First-principles data

Fe5Si(11-20) surface in #164 by r²SCAN -> E_vac − EF 4.76 eV
Sc2Ni2Sn(130) surface in #65, NSP calculation by r²SCAN -> E_vac − EF 4.08 eV